Computed values

crystal & space group & system & theory & result \\
\hline
cubic indium arsenide & #216 & Fe replacing In & DD-RSH-CAM & distance from the Fe atom to its nearest neighbour, As (charge 0) 2.49 Å; displacement of the Fe atom from the lattice site (charge 0) 0.04 Å; distance from the Fe atom to its nearest neighbour, As (charge -1) 2.53 Å; displacement of the Fe atom from the lattice site (charge -1) 0.06 Å \\
zinc-blende boron arsenide & - & Fe replacing B & DFT-r2SCAN & distance from the Fe atom to its nearest neighbour, As (charge 0) 2.20 Å; displacement of the Fe atom from the lattice site (charge 0) 0.07 Å; distance from the Fe atom to its nearest neighbour, As (charge -1) 2.19 Å; displacement of the Fe atom from the lattice site (charge -1) 0.04 Å \\
CuAu-ordered GaAlAs$_{2}$ & - & Fe replacing Ga, ordered phase of the alloy & DFT-HSE06 & distance from the Fe atom to its nearest neighbour, As (charge 0) 2.45 Å; displacement of the Fe atom from the lattice site (charge 0) 0.01 Å; distance from the Fe atom to its nearest neighbour, As (charge -1) 2.46 Å; displacement of the Fe atom from the lattice site (charge -1) 0.01 Å \\
zinc-blende gallium arsenide & #216 & interstitial Fe & DFT-HSE06 & distance from the Fe atom to its nearest neighbour, As (charge +2) 2.48 Å; distance from the Fe atom to its nearest neighbour, Ga (charge +1) 2.55 Å \\